Relaxed structures from a DFT study of Al(C2H5)3 adsorbed on Al-terminated RuAl(100) precovered with 2.5 (EtCp) per nm²

They can include metastable forms and reference structures, such as a clean host or a free molecule. Learned potentials proposed many of the starting structures, and made any amorphous part.

A slab (Al73C34H51Ru54), relaxed in rev-vdW-DF2 with the first 72 atoms held:
212
Lattice="12.6974 0 0 0 12.6974 0 0 0 32.5" pbc="T T F"
Al 0 0 6
Al 4.233 0 6
Al 8.465 0 6
Al 2.116 2.116 6
Al 6.349 2.116 6
Al 10.581 2.116 6
Al 0 4.233 6
Al 4.233 4.233 6
Al 8.465 4.233 6
Al 2.116 6.349 6
Al 6.349 6.349 6
Al 10.581 6.349 6
Al 0 8.465 6
Al 4.233 8.465 6
Al 8.465 8.465 6
Al 2.116 10.581 6
Al 6.349 10.581 6
Al 10.581 10.581 6
Ru 2.116 0 7.496
Ru 6.349 0 7.496
Ru 10.581 0 7.496
Ru 0 2.116 7.496
Ru 4.233 2.116 7.496
Ru 8.465 2.116 7.496
Ru 2.116 4.233 7.496
Ru 6.349 4.233 7.496
Ru 10.581 4.233 7.496
Ru 0 6.349 7.496
Ru 4.233 6.349 7.496
Ru 8.465 6.349 7.496
Ru 2.116 8.465 7.496
Ru 6.349 8.465 7.496
Ru 10.581 8.465 7.496
Ru 0 10.581 7.496
Ru 4.233 10.581 7.496
Ru 8.465 10.581 7.496
Al 0 0 8.993
Al 4.233 0 8.993
Al 8.465 0 8.993
Al 2.116 2.116 8.993
Al 6.349 2.116 8.993
Al 10.581 2.116 8.993
Al 0 4.233 8.993
Al 4.233 4.233 8.993
Al 8.465 4.233 8.993
Al 2.116 6.349 8.993
Al 6.349 6.349 8.993
Al 10.581 6.349 8.993
Al 0 8.465 8.993
Al 4.233 8.465 8.993
Al 8.465 8.465 8.993
Al 2.116 10.581 8.993
Al 6.349 10.581 8.993
Al 10.581 10.581 8.993
Ru 2.116 0 10.489
Ru 6.349 0 10.489
Ru 10.581 0 10.489
Ru 0 2.116 10.489
Ru 4.233 2.116 10.489
Ru 8.465 2.116 10.489
Ru 2.116 4.233 10.489
Ru 6.349 4.233 10.489
Ru 10.581 4.233 10.489
Ru 0 6.349 10.489
Ru 4.233 6.349 10.489
Ru 8.465 6.349 10.489
Ru 2.116 8.465 10.489
Ru 6.349 8.465 10.489
Ru 10.581 8.465 10.489
Ru 0 10.581 10.489
Ru 4.233 10.581 10.489
Ru 8.465 10.581 10.489
Al 4.21 0.01 11.972
Al 8.491 0.005 11.975
Al 2.142 2.111 11.973
Al 6.339 2.137 11.985
Al 10.557 2.104 11.973
Al 4.239 4.218 11.965
Al 8.464 4.235 11.973
Al 12.692 4.258 11.965
Al 10.589 6.332 11.967
Al 2.102 6.351 11.965
Al 6.364 6.351 11.97
Al 0.015 8.464 11.969
Al 4.241 8.482 11.968
Al 8.45 8.464 11.968
Al 2.114 10.578 11.973
Al 6.344 10.555 11.967
Al 10.586 10.596 11.968
Al 12.685 12.675 11.985
Ru 12.693 2.122 13.4
Ru 4.227 6.347 13.447
Ru 10.576 8.468 13.447
Ru 6.348 12.689 13.404
Ru 2.112 0.024 13.515
Ru 8.463 2.09 13.519
Ru 2.103 4.218 13.485
Ru 10.609 4.221 13.534
Ru 8.464 6.369 13.536
Ru 2.114 8.446 13.534
Ru 4.259 10.59 13.536
Ru 8.453 10.6 13.491
Ru 4.218 2.135 13.565
Ru 6.333 4.206 13.554
Ru 0.036 6.314 13.576
Ru 6.383 8.502 13.581
Ru 12.677 10.607 13.555
Ru 10.565 12.673 13.574
Al 8.476 4.215 14.746
Al 2.123 10.598 14.745
Al 6.313 6.355 14.766
Al 10.597 6.383 14.781
Al 4.245 8.428 14.788
Al 12.662 8.459 14.769
Al 4.258 0.023 14.858
Al 10.609 2.092 14.862
Al 4.195 4.283 14.854
Al 2.186 6.307 14.91
Al 8.536 8.509 14.908
Al 10.543 10.522 14.884
Al 0.013 0.074 14.967
Al 6.361 2.042 14.962
Al 2.065 2.124 14.986
Al 0.029 4.162 14.977
Al 6.374 10.655 14.985
Al 8.411 12.69 15.003
C 1.127 2.134 16.828
C 7.465 12.685 16.848
C 0.157 0.906 16.877
C 6.5 1.221 16.877
C 0.188 3.375 16.93
C 6.515 11.449 16.94
C 2.658 6.082 17.125
C 9.042 8.806 17.126
C 5.174 0.659 17.218
C 11.533 1.478 17.223
H 6.449 4.192 17.203
H 10.332 4.607 17.204
C 10.057 9.842 17.238
H 3.932 10.251 17.183
H 0.159 10.644 17.199
C 11.558 2.855 17.307
C 3.645 5.03 17.278
H 1.591 5.933 17.314
H 7.98 8.989 17.31
C 5.186 11.98 17.304
H 3.398 3.97 17.398
C 3.337 7.315 17.372
C 9.693 7.567 17.397
H 2.857 8.291 17.429
H 9.826 10.901 17.393
H 10.657 0.879 17.5
H 4.299 1.266 17.481
H 9.194 6.599 17.461
H 0.482 0.118 17.577
H 6.825 2.017 17.568
H 0.55 4.177 17.594
C 4.889 5.629 17.581
C 4.695 7.04 17.601
C 11.06 7.814 17.612
C 11.287 9.216 17.564
H 6.867 10.653 17.617
H 8.149 0.016 17.72
H 1.825 2.099 17.685
H 9.488 3.157 17.787
C 10.445 3.709 17.842
H 11.818 7.065 17.849
H 5.471 7.776 17.824
C 4.06 11.138 17.832
H 3.112 11.707 17.784
C 6.154 4.922 17.978
H 6.976 5.658 18.043
H 0.682 9.147 17.986
C 12.567 9.896 17.959
H 5.226 3.429 19.272
C 6.013 4.198 19.324
C 10.702 4.153 19.291
C 12.464 10.585 19.329
C 4.306 10.672 19.276
H 11.697 11.374 19.313
H 1.677 3.41 19.43
H 11.636 4.728 19.373
H 5.237 10.09 19.354
H 6.949 3.694 19.611
H 0.944 6.09 19.584
H 3.48 10.032 19.625
H 0.726 11.051 19.605
H 9.881 4.79 19.654
H 1.847 0.939 19.937
H 3.481 1.623 19.858
H 10.785 3.281 19.956
H 4.386 11.534 19.955
H 5.758 4.911 20.124
H 3.374 6.71 20.149
H 1.106 7.764 20.144
H 12.192 9.863 20.112
C 2.53 1.662 20.417
C 1.945 3.084 20.452
C 1.226 6.71 20.451
C 2.653 6.393 20.929
H 0.974 3.069 20.987
H 0.477 6.517 21.236
Al 3.04 4.491 21.307
H 2.746 1.285 21.429
H 2.905 7.011 21.81
H 5.046 3.174 22.187
H 5.881 5.596 22.406
C 4.418 3.97 22.628
C 5.301 5.092 23.196
H 3.885 3.463 23.456
H 4.7 5.871 23.689
H 6.027 4.723 23.94

A slab (Al73C34H51Ru54), relaxed in rev-vdW-DF2 with the first 72 atoms held:
212
Lattice="12.6974 0 0 0 12.6974 0 0 0 32.5" pbc="T T F"
Al 0 0 6
Al 4.233 0 6
Al 8.465 0 6
Al 2.116 2.116 6
Al 6.349 2.116 6
Al 10.581 2.116 6
Al 0 4.233 6
Al 4.233 4.233 6
Al 8.465 4.233 6
Al 2.116 6.349 6
Al 6.349 6.349 6
Al 10.581 6.349 6
Al 0 8.465 6
Al 4.233 8.465 6
Al 8.465 8.465 6
Al 2.116 10.581 6
Al 6.349 10.581 6
Al 10.581 10.581 6
Ru 2.116 0 7.496
Ru 6.349 0 7.496
Ru 10.581 0 7.496
Ru 0 2.116 7.496
Ru 4.233 2.116 7.496
Ru 8.465 2.116 7.496
Ru 2.116 4.233 7.496
Ru 6.349 4.233 7.496
Ru 10.581 4.233 7.496
Ru 0 6.349 7.496
Ru 4.233 6.349 7.496
Ru 8.465 6.349 7.496
Ru 2.116 8.465 7.496
Ru 6.349 8.465 7.496
Ru 10.581 8.465 7.496
Ru 0 10.581 7.496
Ru 4.233 10.581 7.496
Ru 8.465 10.581 7.496
Al 0 0 8.993
Al 4.233 0 8.993
Al 8.465 0 8.993
Al 2.116 2.116 8.993
Al 6.349 2.116 8.993
Al 10.581 2.116 8.993
Al 0 4.233 8.993
Al 4.233 4.233 8.993
Al 8.465 4.233 8.993
Al 2.116 6.349 8.993
Al 6.349 6.349 8.993
Al 10.581 6.349 8.993
Al 0 8.465 8.993
Al 4.233 8.465 8.993
Al 8.465 8.465 8.993
Al 2.116 10.581 8.993
Al 6.349 10.581 8.993
Al 10.581 10.581 8.993
Ru 2.116 0 10.489
Ru 6.349 0 10.489
Ru 10.581 0 10.489
Ru 0 2.116 10.489
Ru 4.233 2.116 10.489
Ru 8.465 2.116 10.489
Ru 2.116 4.233 10.489
Ru 6.349 4.233 10.489
Ru 10.581 4.233 10.489
Ru 0 6.349 10.489
Ru 4.233 6.349 10.489
Ru 8.465 6.349 10.489
Ru 2.116 8.465 10.489
Ru 6.349 8.465 10.489
Ru 10.581 8.465 10.489
Ru 0 10.581 10.489
Ru 4.233 10.581 10.489
Ru 8.465 10.581 10.489
Al 10.586 6.361 11.947
Al 8.47 0.002 11.969
Al 12.692 0.027 11.968
Al 2.107 2.122 11.971
Al 6.351 2.119 11.972
Al 10.591 2.096 11.971
Al 0.016 4.226 11.974
Al 4.242 4.242 11.988
Al 8.444 4.231 11.961
Al 2.122 6.347 11.969
Al 6.342 6.334 11.962
Al 0.007 8.446 11.972
Al 4.231 8.457 11.965
Al 8.473 8.467 11.959
Al 2.133 10.583 11.968
Al 6.344 10.591 11.978
Al 10.551 10.587 11.966
Al 4.237 12.694 11.962
Ru 10.568 4.218 13.448
Ru 12.687 10.587 13.401
Ru 10.611 0 13.55
Ru 4.221 2.137 13.5
Ru 8.476 2.137 13.519
Ru 2.115 4.227 13.55
Ru 4.237 6.334 13.546
Ru 8.467 6.335 13.51
Ru 0.005 6.369 13.531
Ru 2.139 8.499 13.513
Ru 6.339 8.477 13.476
Ru 10.595 8.482 13.526
Ru 4.212 10.567 13.531
Ru 8.461 10.577 13.535
Ru 2.091 12.681 13.503
Ru 6.347 12.673 13.55
Ru 0.013 2.09 13.564
Ru 6.376 4.236 13.593
Al 4.2 0.006 14.739
Al 10.587 6.337 14.727
Al 8.488 0.003 14.753
Al 2.137 2.083 14.847
Al 6.335 2.097 14.777
Al 12.632 4.234 14.794
Al 2.115 6.389 14.766
Al 6.36 6.393 14.78
Al 8.445 8.457 14.769
Al 10.603 2.147 14.871
Al 4.248 4.208 14.932
Al 8.546 4.243 14.912
Al 0.037 8.529 14.935
Al 4.265 8.459 14.866
Al 6.341 10.526 14.933
Al 10.615 10.575 14.867
Al 2.05 10.588 14.984
Al 0.012 12.621 14.994
C 1.133 10.573 16.832
C 0.202 9.316 16.861
C 0.151 11.791 16.935
H 1.947 4.313 17.027
C 6.238 10.242 17.107
C 11.001 2.639 17.214
C 4.172 4.049 17.193
C 4.915 9.675 17.236
C 11.58 9.833 17.247
H 3.976 10.22 17.161
H 4.301 12.441 17.175
H 10.115 0.121 17.261
H 11.565 1.714 17.325
H 8.873 1.963 17.277
C 9.598 2.775 17.252
C 2.783 3.68 17.32
C 11.56 3.959 17.32
C 9.276 4.166 17.3
H 4.542 5.069 17.326
H 9.892 6.948 17.311
C 11.537 11.208 17.322
H 6.45 11.295 17.317
C 10.514 4.885 17.424
H 11.648 6.703 17.351
C 2.721 2.285 17.543
C 4.926 2.872 17.524
H 12.61 4.185 17.517
H 0.565 8.495 17.501
C 7.152 9.185 17.483
H 10.731 9.199 17.525
H 8.294 4.554 17.574
C 5.041 8.32 17.563
H 8.229 9.311 17.622
H 0.497 12.58 17.626
H 1.808 1.71 17.709
C 4.054 1.802 17.723
H 6.008 2.843 17.678
C 6.433 8.022 17.747
H 1.812 10.554 17.706
C 10.693 6.334 17.768
H 4.215 7.639 17.774
C 10.387 11.972 17.916
H 6.384 5.887 18.03
H 2.489 6.495 17.967
H 8.002 6.598 18.003
H 9.498 11.319 17.958
C 4.426 0.398 18.074
H 5.503 0.359 18.312
C 6.974 6.764 18.354
H 0.84 6.213 18.494
C 1.879 6.274 18.869
H 2.536 12.452 18.962
C 3.606 12.486 19.214
H 11.579 0.458 19.332
C 10.7 6.57 19.29
C 10.702 12.492 19.327
H 1.7 8.412 19.44
H 3.935 11.459 19.426
H 10.822 7.639 19.521
H 0.226 3.076 19.556
Al 2.437 4.479 19.597
H 9.852 0.365 19.73
H 9.766 6.216 19.747
H 11.532 6.02 19.753
H 4.976 4.833 19.926
C 6.965 6.838 19.89
C 1.999 7.438 19.868
H 10.912 11.654 20.007
H 3.716 0.385 20.132
H 3.034 7.551 20.232
H 7.613 7.658 20.233
C 1.035 3.243 20.288
H 7.319 5.898 20.338
H 5.95 7.029 20.265
H 1.495 2.251 20.456
H 4.843 2.391 20.507
C 4.164 4.47 20.58
H 1.367 7.272 20.756
C 4.596 3.159 21.255
H 4.058 5.257 21.354
H 12.621 4.726 21.476
C 0.428 3.755 21.609
H 3.796 2.742 21.889
H 5.484 3.283 21.898
H 12.377 3.063 22.032
H 1.2 3.901 22.383

A slab (Al73C34H51Ru54), relaxed in rev-vdW-DF2 with the first 72 atoms held:
212
Lattice="12.6974 0 0 0 12.6974 0 0 0 32.5" pbc="T T F"
Al 0 0 6
Al 4.233 0 6
Al 8.465 0 6
Al 2.116 2.116 6
Al 6.349 2.116 6
Al 10.581 2.116 6
Al 0 4.233 6
Al 4.233 4.233 6
Al 8.465 4.233 6
Al 2.116 6.349 6
Al 6.349 6.349 6
Al 10.581 6.349 6
Al 0 8.465 6
Al 4.233 8.465 6
Al 8.465 8.465 6
Al 2.116 10.581 6
Al 6.349 10.581 6
Al 10.581 10.581 6
Ru 2.116 0 7.496
Ru 6.349 0 7.496
Ru 10.581 0 7.496
Ru 0 2.116 7.496
Ru 4.233 2.116 7.496
Ru 8.465 2.116 7.496
Ru 2.116 4.233 7.496
Ru 6.349 4.233 7.496
Ru 10.581 4.233 7.496
Ru 0 6.349 7.496
Ru 4.233 6.349 7.496
Ru 8.465 6.349 7.496
Ru 2.116 8.465 7.496
Ru 6.349 8.465 7.496
Ru 10.581 8.465 7.496
Ru 0 10.581 7.496
Ru 4.233 10.581 7.496
Ru 8.465 10.581 7.496
Al 0 0 8.993
Al 4.233 0 8.993
Al 8.465 0 8.993
Al 2.116 2.116 8.993
Al 6.349 2.116 8.993
Al 10.581 2.116 8.993
Al 0 4.233 8.993
Al 4.233 4.233 8.993
Al 8.465 4.233 8.993
Al 2.116 6.349 8.993
Al 6.349 6.349 8.993
Al 10.581 6.349 8.993
Al 0 8.465 8.993
Al 4.233 8.465 8.993
Al 8.465 8.465 8.993
Al 2.116 10.581 8.993
Al 6.349 10.581 8.993
Al 10.581 10.581 8.993
Ru 2.116 0 10.489
Ru 6.349 0 10.489
Ru 10.581 0 10.489
Ru 0 2.116 10.489
Ru 4.233 2.116 10.489
Ru 8.465 2.116 10.489
Ru 2.116 4.233 10.489
Ru 6.349 4.233 10.489
Ru 10.581 4.233 10.489
Ru 0 6.349 10.489
Ru 4.233 6.349 10.489
Ru 8.465 6.349 10.489
Ru 2.116 8.465 10.489
Ru 6.349 8.465 10.489
Ru 10.581 8.465 10.489
Ru 0 10.581 10.489
Ru 4.233 10.581 10.489
Ru 8.465 10.581 10.489
Al 2.115 2.125 11.936
Al 8.461 8.496 11.94
Al 8.463 0.022 11.991
Al 6.37 2.112 11.968
Al 10.542 2.103 11.976
Al 8.472 4.185 11.972
Al 0.011 4.253 11.962
Al 4.226 4.258 11.973
Al 10.622 6.341 11.96
Al 2.121 6.378 12.025
Al 6.307 6.359 11.969
Al 0.034 8.452 11.99
Al 4.206 8.451 12.015
Al 2.124 10.549 11.98
Al 6.343 10.589 11.965
Al 10.585 10.587 11.952
Al 4.237 12.682 11.954
Al 12.681 12.682 11.95
Ru 12.676 2.11 13.43
Ru 8.472 6.342 13.367
Ru 2.107 0.019 13.507
Ru 6.361 0.028 13.512
Ru 10.543 0.005 13.536
Ru 4.231 2.131 13.453
Ru 2.125 4.226 13.529
Ru 6.368 4.24 13.455
Ru 10.572 4.226 13.476
Ru 10.551 8.44 13.481
Ru 6.382 8.463 13.502
Ru 0.001 10.6 13.518
Ru 4.242 10.58 13.547
Ru 8.468 10.599 13.507
Ru 8.451 2.119 13.626
Ru 4.258 6.32 13.602
Ru 12.679 6.311 13.583
Ru 2.148 8.453 13.834
Al 10.573 10.563 14.738
Al 4.251 0.043 14.758
Al 12.664 0.067 14.795
Al 2.111 2.127 14.754
Al 12.671 4.136 14.827
Al 8.46 8.416 14.829
Al 12.598 8.461 14.759
Al 6.371 10.622 14.79
Al 2.111 10.679 14.792
Al 10.598 2.118 14.889
Al 6.291 2.163 14.868
Al 4.275 4.176 14.917
Al 2.105 6.23 14.923
Al 6.436 6.313 14.929
Al 10.515 6.318 14.934
Al 4.404 8.44 14.9
Al 8.399 0.01 15.026
Al 8.482 4.287 14.954
Al 2.41 8.298 16.557
H 5.374 8.729 16.719
H 7.596 10.099 16.736
C 8.511 5.218 16.807
C 7.277 6.179 16.847
H 2.083 5.378 16.853
C 9.737 6.181 16.885
H 9.464 11.945 16.939
H 6.851 3.403 17.021
C 5.838 3 17.053
C 4.631 3.798 17.139
H 10.724 4.116 17.108
C 10.873 1.903 17.161
C 11.355 3.239 17.154
C 7.833 7.501 17.206
C 4.382 8.712 17.222
H 1.679 10.639 17.209
C 8.413 12.149 17.2
H 9.828 1.644 17.308
C 0.065 3.209 17.252
C 1.976 6.393 17.302
H 12.493 6.402 17.271
C 9.212 7.494 17.276
H 11.043 8.599 17.35
C 7.507 11.012 17.325
H 6.179 0.835 17.408
C 12.001 1.034 17.399
C 5.49 1.674 17.364
C 0.445 1.846 17.407
H 0.714 4.067 17.4
H 4.635 4.87 17.353
H 11.333 11.66 17.352
H 6.497 5.849 17.549
H 0.348 9.566 17.524
H 4.224 9.782 17.454
H 1.448 1.479 17.583
C 3.605 2.918 17.61
H 10.545 5.862 17.559
H 7.228 8.335 17.564
C 4.114 1.614 17.721
H 8.503 4.549 17.691
C 1.441 9.652 17.675
H 2.681 12.67 17.653
H 9.608 9.553 17.79
H 2.614 3.251 17.909
C 10.076 8.559 17.886
H 0.293 11.916 17.878
C 11.977 12.335 17.948
H 2.792 6.362 18.043
C 0.613 6.467 18.007
C 3.465 0.389 18.315
H 4.854 6.863 18.308
C 8.176 0.226 18.408
H 4.234 12.297 18.381
H 0.482 7.415 18.544
C 4.616 7.914 18.519
C 6.749 11.156 18.479
H 8.68 1.148 18.696
H 0.467 5.659 18.743
H 5.978 10.468 18.822
H 5.463 8.32 19.098
H 3.741 7.927 19.183
C 1.756 9.765 19.174
C 7.173 12.339 19.164
H 2.812 10.024 19.346
C 10.332 8.271 19.375
C 11.524 12.296 19.416
H 10.753 7.266 19.523
H 10.49 12.65 19.524
C 2.874 0.649 19.709
H 2.067 1.395 19.671
H 1.565 8.82 19.709
H 1.149 10.54 19.67
H 11.038 9.002 19.797
H 11.567 11.268 19.808
H 9.394 8.334 19.945
H 12.176 0.234 20.035
H 2.459 12.425 20.143
H 5.85 0.978 20.182
C 6.595 0.199 20.433
H 3.647 1.033 20.39
H 5.088 11.366 20.848
H 7.392 0.727 20.983
C 5.946 11.85 21.34
H 6.664 11.06 21.609
H 5.577 12.306 22.269

A slab (Al73C34H51Ru54), relaxed in rev-vdW-DF2 with the first 72 atoms held:
212
Lattice="12.6974 0 0 0 12.6974 0 0 0 32.5" pbc="T T F"
Al 0 0 6
Al 4.233 0 6
Al 8.465 0 6
Al 2.116 2.116 6
Al 6.349 2.116 6
Al 10.581 2.116 6
Al 0 4.233 6
Al 4.233 4.233 6
Al 8.465 4.233 6
Al 2.116 6.349 6
Al 6.349 6.349 6
Al 10.581 6.349 6
Al 0 8.465 6
Al 4.233 8.465 6
Al 8.465 8.465 6
Al 2.116 10.581 6
Al 6.349 10.581 6
Al 10.581 10.581 6
Ru 2.116 0 7.496
Ru 6.349 0 7.496
Ru 10.581 0 7.496
Ru 0 2.116 7.496
Ru 4.233 2.116 7.496
Ru 8.465 2.116 7.496
Ru 2.116 4.233 7.496
Ru 6.349 4.233 7.496
Ru 10.581 4.233 7.496
Ru 0 6.349 7.496
Ru 4.233 6.349 7.496
Ru 8.465 6.349 7.496
Ru 2.116 8.465 7.496
Ru 6.349 8.465 7.496
Ru 10.581 8.465 7.496
Ru 0 10.581 7.496
Ru 4.233 10.581 7.496
Ru 8.465 10.581 7.496
Al 0 0 8.993
Al 4.233 0 8.993
Al 8.465 0 8.993
Al 2.116 2.116 8.993
Al 6.349 2.116 8.993
Al 10.581 2.116 8.993
Al 0 4.233 8.993
Al 4.233 4.233 8.993
Al 8.465 4.233 8.993
Al 2.116 6.349 8.993
Al 6.349 6.349 8.993
Al 10.581 6.349 8.993
Al 0 8.465 8.993
Al 4.233 8.465 8.993
Al 8.465 8.465 8.993
Al 2.116 10.581 8.993
Al 6.349 10.581 8.993
Al 10.581 10.581 8.993
Ru 2.116 0 10.489
Ru 6.349 0 10.489
Ru 10.581 0 10.489
Ru 0 2.116 10.489
Ru 4.233 2.116 10.489
Ru 8.465 2.116 10.489
Ru 2.116 4.233 10.489
Ru 6.349 4.233 10.489
Ru 10.581 4.233 10.489
Ru 0 6.349 10.489
Ru 4.233 6.349 10.489
Ru 8.465 6.349 10.489
Ru 2.116 8.465 10.489
Ru 6.349 8.465 10.489
Ru 10.581 8.465 10.489
Ru 0 10.581 10.489
Ru 4.233 10.581 10.489
Ru 8.465 10.581 10.489
Al 0.018 0.011 11.97
Al 8.457 0.009 11.959
Al 2.083 2.113 11.966
Al 6.371 2.115 11.968
Al 10.582 2.135 11.975
Al 8.476 4.23 11.974
Al 12.686 4.223 11.974
Al 4.232 4.257 11.974
Al 2.142 6.35 11.971
Al 6.336 6.345 11.985
Al 10.571 6.351 11.97
Al 4.234 8.448 11.972
Al 8.468 8.463 11.96
Al 12.691 8.477 11.956
Al 2.108 10.588 11.967
Al 6.347 10.577 11.959
Al 10.586 10.57 11.958
Al 4.236 12.668 11.965
Ru 4.226 2.099 13.39
Ru 10.575 12.691 13.449
Ru 2.133 0.025 13.543
Ru 6.367 0.018 13.516
Ru 2.124 4.224 13.494
Ru 6.329 4.215 13.498
Ru 0.016 6.345 13.462
Ru 8.45 6.348 13.521
Ru 6.349 8.438 13.523
Ru 2.114 8.453 13.514
Ru 4.229 10.594 13.527
Ru 8.481 10.587 13.504
Ru 12.671 10.579 13.547
Ru 8.436 2.121 13.55
Ru 0.02 2.161 13.58
Ru 10.594 4.23 13.574
Ru 4.236 6.301 13.607
Ru 10.58 8.505 13.566
Al 6.361 10.585 14.728
Al 8.508 0.006 14.847
Al 12.67 0.022 14.763
Al 10.575 2.069 14.786
Al 8.434 4.247 14.807
Al 10.597 6.369 14.767
Al 0.009 8.424 14.778
Al 4.233 8.458 14.762
Al 8.455 8.46 14.782
Al 2.107 10.588 14.756
Al 4.274 0.038 14.917
Al 2.168 2.139 14.919
Al 0.035 4.32 14.941
Al 2.094 6.324 14.875
Al 10.551 10.669 14.935
Al 6.285 2.11 14.979
Al 4.239 4.125 14.969
Al 6.367 6.301 14.959
C 5.357 2.04 16.819
C 4.25 3.174 16.829
C 4.555 0.729 16.958
C 2.946 2.412 17.048
H 6.883 11.737 16.989
C 0.288 4.895 17.134
H 2.554 4.877 17.187
C 1.628 5.444 17.18
H 5.288 6.234 17.197
C 6.384 6.205 17.168
H 4.458 8.458 17.234
C 10.223 11.196 17.221
C 3.218 1.061 17.315
H 12.585 9.301 17.253
H 2.213 11.863 17.336
C 9.018 11.991 17.303
C 9.419 0.646 17.395
C 10.841 0.703 17.44
H 0.06 3.867 17.438
H 6.678 4 17.395
C 12.11 6 17.424
C 1.535 6.825 17.401
H 7.053 8.353 17.45
C 11.331 12.085 17.372
H 8.744 1.491 17.528
H 2.071 2.873 17.516
C 7.101 4.999 17.47
H 11.028 5.933 17.528
H 2.379 7.5 17.543
H 10.237 10.138 17.492
H 12.371 11.773 17.46
H 5.015 12.564 17.455
H 11.441 1.604 17.58
C 0.154 7.172 17.569
C 7.225 7.292 17.649
H 5.256 9.993 17.599
H 6.028 2.142 17.695
H 4.424 3.875 17.666
H 7.731 10.341 17.674
C 7.676 11.442 17.707
H 9.783 3.712 17.753
H 3.508 9.84 17.821
C 2.232 0.111 17.915
H 1.221 0.548 17.852
C 8.355 5.309 18.014
H 11.233 8.467 18.028
C 12.333 8.513 17.996
C 4.469 9.307 17.955
C 8.438 6.727 18.087
H 9.296 7.292 18.454
C 9.338 4.312 18.573
H 10.178 4.848 19.041
H 7.088 0.294 19.127
C 7.252 11.903 19.108
H 7.843 2.842 19.218
H 4.061 5.537 19.221
H 1.275 9.045 19.344
C 4.717 8.812 19.379
C 0.178 8.958 19.361
H 6.318 11.41 19.418
C 2.572 12.495 19.381
H 3.556 12.012 19.463
C 8.721 3.372 19.617
H 12.457 9.936 19.647
H 3.838 8.227 19.709
H 8.026 11.659 19.85
H 1.822 11.818 19.815
H 9.451 2.617 19.945
Al 6.315 7.667 19.854
H 2.594 0.719 19.981
H 8.397 9.213 19.951
H 6.468 5.112 20.084
H 12.608 8.227 20.139
H 4.751 9.688 20.055
C 4.338 5.455 20.286
H 8.388 3.938 20.499
C 5.799 5.867 20.53
H 4.13 4.413 20.589
C 7.859 8.608 20.707
H 3.633 6.097 20.838
H 9.279 6.926 20.771
C 8.854 7.694 21.441
H 7.457 9.353 21.421
H 6.017 5.829 21.615
H 9.705 8.245 21.877
H 8.365 7.15 22.264
